compound, symmetry, case, functional, remark, result
Cu2InGaTe4, "I-4, No. 82", -, PET-MAD-S 1.6+D3(BJ) (machine-learned potential), -, volume 28.3 Å³/atom
Si5Ge3Sn2, "R3m, No. 160", +1.5% biaxial (0001) strain at constant perpendicular cell length, MACE-MPA-0 (machine-learned potential), -, "energy relative to the unstrained cell 5.239 meV/atom; mean in-plane stress, positive in tension 2.266 GPa"
LaPrCl6, "P-6, No. 174", -, LDA (VWN), -, largest spin moment on one atom 2.013 μB
GaAlAsP, Pm, -1.5% uniaxial strain along [010], optB88-vdW, -, hole mass (harmonic mean over directions) 0.225 m_e
Ir3AgCu4Al8, "Cm, No. 8", -, PET-OMAD-S (machine-learned potential), -, bulk modulus 137 GPa
wurtzite indium antimonide, -, -, DFT-LDA, -, lowest optical phonon at the zone centre (negative if imaginary) 29.65 cm⁻¹
rubidium graphite (RbC8), "P6/mmm, No. 191", +2% [0001] uniaxial strain, DFT-LDA, -, volume 13.2 Å³/atom
germanium monosulfide (GeS), -, "freestanding sheet, same cell size and shape as GeSe", GGA-PBEsol, -, calculated smallest direct gap 1.685 eV
Mg3Al2SnO8, "Cm, No. 8", -, GGA-PBEsol, -, formation energy -2.63 eV/atom
AlIn3As4, "P-43m, No. 215", same cell size and shape as AlGa3As4, DFT-LDA, without LO-TO splitting, highest zone-center phonon frequency 421 cm-1
Sr2HfRuO6, "I4/m, No. 87", +2% biaxial (001) strain at constant perpendicular cell length, GGA-PBEsol, -, mean distance to the nearest neighbour 2.134 Å; shortest distance from Hf to its first shell of neighbours 2.056 Å; longest distance from Hf to its first shell of neighbours 2.087 Å
ZrRuNiSi2, I-4m2, -, SCAN, -, volume 14.3 Å³/atom
Mg7SiN6, "Ibam, No. 72", +0.8% isotropic strain within the (001) plane, GGA-PBE, -, longest distance from N to its first shell of neighbours 2.245 Å; strain normal to the (001) plane -0.761 %
NdNiPdAl3, "P6_3/mmc, No. 194", -, GGA-PBEsol, -, largest spin moment on one atom 3.013 μB
VMo2Si6, "Fmmm, No. 69", +3% biaxial (100) strain at constant perpendicular cell length, GGA-PBE, -, mean distance to the nearest neighbour 2.622 Å; shortest distance from V to its first shell of neighbours 2.624 Å; longest distance from V to its first shell of neighbours 2.714 Å
CsK3Hg4Sb4, P2/m, +3% uniaxial strain along [100], PET-OMat-S (machine-learned potential), -, "energy relative to the unstrained cell 4.993 meV/atom; uniaxial stress, positive in tension 1.392 GPa"